First-principles data

ScAl (space group Pm$\bar{3}$m, no. 221), bound Cl–vacancy pair, with the vacancy on the Al site, / r2SCAN+rVV10 on rescaled r2SCAN geometries (remark: not checked against measurements) / log10 of the vacancies per host atom needed to trap half of the Cl (100 °C): -29.6 / log10 of the vacancies per host atom needed to trap half of the Cl (400 °C): -16.8 / log10 of the vacancies per host atom needed to trap half of the Cl (800 °C): -10.8
Ta$_2$N (space group P$\bar{3}$1m, no. 162), bound Cl–vacancy pair, with the vacancy on the Ta site, / PBEsol on rescaled r2SCAN geometries (remark: not checked against measurements; the lowest interstitial has a host atom off its site, which may take a high barrier to reach) / log10 of the vacancies per host atom needed to trap half of the Cl (100 °C): -62.0 / log10 of the vacancies per host atom needed to trap half of the Cl (400 °C): -34.7 / log10 of the vacancies per host atom needed to trap half of the Cl (800 °C): -22.1
Mo (space group Im$\bar{3}$m, no. 229), Cl bound to a monovacancy / RPBE on rescaled r2SCAN geometries (remark: not checked against measurements) / log10 of the vacancies per host atom needed to trap half of the Cl (100 °C): -78.3 / log10 of the vacancies per host atom needed to trap half of the Cl (400 °C): -43.8 / log10 of the vacancies per host atom needed to trap half of the Cl (800 °C): -27.8
TiSi$_2$ (space group Fddd, no. 70), bound Cl–vacancy pair, with the vacancy on the Si site, / PBEsol on rescaled r2SCAN geometries (remark: not checked against measurements) / log10 of the vacancies per host atom needed to trap half of the Cl (100 °C): -72.7 / log10 of the vacancies per host atom needed to trap half of the Cl (400 °C): -40.3 / log10 of the vacancies per host atom needed to trap half of the Cl (800 °C): -25.3